Calculated properties

1. Au₆Ca₃Si₂Ge₄ (Fmm2): GGA-PBEsol heat of formation -0.51 eV per atom
2. La₄MgCaSe₆ (P2/m): PET-OMat-S (machine-learned potential) heat of formation -1.83 eV per atom
3. zinc metasilicate (ZnSiO₃) (Pnma): PBEsol+D3(BJ) (remark: doubtful: it includes the strain energy of another functional's geometry) heat of formation -2.18 eV per atom; vs experiment: ZnSiO3 (orthorhombic, Pbca): formation enthalpy -1232 kJ/mol
4. Sc₁₂SbAsSe₁₀ (C2/m): mBEEF (remark: doubtful: it includes the strain energy of another functional's geometry) heat of formation -1.59 eV per atom
5. Pb6Te3Se2S (Pmm2): GGA-PBEsol heat of formation -0.43 eV per atom
6. Ga₂InAlP₃Sb (Pm): GGA-PBEsol heat of formation -0.28 eV per atom
7. AlMnCrTi (F4̄3m): GGA-PBEsol heat of formation -0.15 eV per atom
8. OsFeSrO₆ (P312): r²SCAN (remark: doubtful: the cell isn't fully relaxed) heat of formation -1.68 eV per atom
9. In₈Mg₃Sr₃ (Immm): PET-OMat-S (machine-learned potential) heat of formation -0.35 eV per atom
10. PdRh₂Ti₃ (P4/mmm): r²SCAN+SOC (remark: doubtful: it includes the strain energy of another functional's geometry) heat of formation -0.70 eV per atom
11. Ni₄Ti₃Ge₂Si₂ (Immm): vdW-DF-cx (remark: doubtful: it includes the strain energy of another functional's geometry) heat of formation -0.74 eV per atom
12. Pt₂ScLaO₈ (P1̄): r²SCAN heat of formation -1.62 eV per atom